Calculated properties

Q: What does PBEsol on HSE06 geometries give for a Mg atom occupying an In lattice site neighboring a Mg atom occupying an In lattice site in bixbyite diindium trioxide (Ia$\bar{3}$) (charge -1, spin 1/2, on the In site with 6 O at a mean 2.18 Å and the In site with 6 O at a mean 2.19 Å, about C1 symmetry, nucleus: In with 6 O at 2.14 to 2.24 Å, 4.69 Å from the atom with the most spin) (remark: this charge is never the stable one)?
A: The ¹¹⁵In nuclear quadrupole coupling constant is -82.7 MHz and the net spin within the atom's Voronoi cell is 0.003 electrons.